DFT results

compound, symmetry, method, remark, volume per atom [Å3/atom]
La2Fe2Al2C, C2/m, MACE-MPA-0 (machine-learned potential), doubtful: it relaxed to a cell whose proportions differ from the given one's by over 8%, 18.5